Computed values

ZnCu$_{2}$SiTe$_{2}$S$_{2}$ in #5 by HSE06 => V/N 22.2 A^3/atom
MgTi5N6 in C2/m by HSE06 => computed E$_{gap}$ 0.00 eV
BaGeTeO$_{6}$ in #149, ion: O, by: vacancy, directions: 1 by r2SCAN (on a learned potential's structures, which DFT didn't relax again where its forces were small, with any size correction from that potential's own relaxations) => O vacancy migration barrier along the lowest-energy path 1.41 eV
RhSrSb in #14 by r2SCAN => incompressibility 54 GPa